yttrium niobium oxide Y5Nb2O12 (C2/m)
functional: r2SCAN
formation enthalpy: -3.59 eV per atom

calcium copper magnesium oxide Ca15Cu16MgO32 (I4/mmm)
functional: r2SCAN+U
formation enthalpy: -2.02 eV per atom

gadolinium manganese oxide GdMnO4 (I4_1/amd)
functional: r2SCAN+U
formation enthalpy: -2.49 eV per atom

Gd7LuNb8O32 (C2)
functional: r2SCAN
formation enthalpy: -3.41 eV per atom

zinc beryllium telluride ZnBe2Te3 (Cc)
functional: optB86b-vdW
formation enthalpy: -0.38 eV per atom

zinc hafnium oxide ZnHfO3 (R-3c)
functional: r2SCAN
formation enthalpy: -2.88 eV per atom

ZrSe3 (P21/m)
functional: optB86b-vdW
formation enthalpy: -1.10 eV per atom

V2MnCo3Ga2 intermetallic (Pn-3m)
functional: r2SCAN
formation enthalpy: -0.28 eV per atom

USnO (P4/nmm)
functional: HSE06+D3
formation enthalpy: -1.95 eV per atom

vanadium aluminum selenide V2AlSe (P6_3/mmc), no spin
functional: r2SCAN
formation enthalpy: -0.13 eV per atom

B1 Co6 Si2 (P-62m), no spin
functional: r2SCAN
formation enthalpy: -0.12 eV per atom

SmIrIn intermetallic (P-62m)
functional: r2SCAN
formation enthalpy: -0.79 eV per atom

RaTiO3 (R3m)
functional: HSE06
formation enthalpy: -3.10 eV per atom

HoTaN2 (Pnma)
functional: r2SCAN
formation enthalpy: -1.68 eV per atom

V2Os3Al intermetallic (P4/mmm)
functional: r2SCAN
formation enthalpy: -0.48 eV per atom

As1 Fe2 P1 Sr1 (I4mm)
functional: r2SCAN
formation enthalpy: -0.71 eV per atom